Computed values

Compound, Symmetry, System, Method, Remark, Result
RbTlS5, Cm, "Cl substituting for S (site 3 of 3), 1 in 20", HISS, -, computed width of the largest electronic gap close to EF 1.562 eV; computed gap between the highest occupied and lowest unoccupied levels 1.562 eV; net spin magnetic moment per cell 1 μB; largest local magnetic moment (spin contribution) 0.231 μB
MoNi4, I4/m, "(101) surface, 11.9 Å film", HISS+SOC, doubtful: it includes the strain energy of another functional's geometry, specific surface energy 2.9 J m⁻²
1T-TiTe2, "P-3m1, trigonal", "Pt substitutional on Ti, on 1 of 9 sublattice sites", rev-vdW-DF2, -, substitutional energy 1.7 eV
Hf8C2N3, C2/m, "(110) surface, 11.0 Å film", HISS, -, computed Eg 0.0 eV